First-principles data

wurtzite aluminium nitride in P6$_{3}$mc, $\mathrm{Ge_{Al}}$, charge 0, spin 1/2, about Cs symmetry, nucleus: Al with 4 N at 1.89 to 1.90 Å, 5.2 Å from the atom with the most spin by PBEsol on HSE06 geometries (remark: this charge is never the stable one; rough, as it's sensitive to the k-mesh; the isotropic part lacks core polarization) => ²⁷Al isotropic hyperfine coupling constant 11.1 MHz, ²⁷Al anisotropic hyperfine constant b (A∥ = a + 2b) 0.17 MHz
alpha-aluminum(III) oxide, $\mathrm{V_{Al}}$-$\mathrm{N_{O}}$ complex, charge -3, spin 1/2, about C1 symmetry, nucleus: Al with 1 N at 1.82 Å and 5 O at 1.89 to 2.01 Å, 1.82 Å from the atom with the most spin by HSE (remark: the isotropic part lacks core polarization) => ²⁷Al isotropic hyperfine coupling constant -40.0 MHz, ²⁷Al anisotropic hyperfine constant b (A∥ = a + 2b) -0.93 MHz